Calculated properties

clean Ru(0001) vs. SiOCH modelled as methylated a-SiO$_{2}$ with 2.8 Si-CH$_{3}$/nm² and 1.4 OH/nm², initial uptake of RuO4 after the inhibitor acetylacetone (enol) (100 Pa; a full layer wherever it stays), precursor pressure of 10 Pa | transition-state theory on rev-vdW-DF2//r2SCAN+rVV10 (no better than guessing on published processes) (remark: this method missed its lab check on sticking probabilities; first steps on ideal surfaces, not a film's selectivity; one patch of a glass that a learned potential made; the slab may have a lower form; this approach missed its lab check on selectivity; uptake on Ru(0001) may be too high; uptake on SiOCH may be too low) | log10 of the uptake selectivity for Ru(0001) over SiOCH (ratio of rates) at 150 °C: 13.8 | log10 of the uptake selectivity for Ru(0001) over SiOCH (ratio of rates) at 250 °C: 11.9 | log10 of the uptake selectivity for Ru(0001) over SiOCH (ratio of rates) at 350 °C: 10.6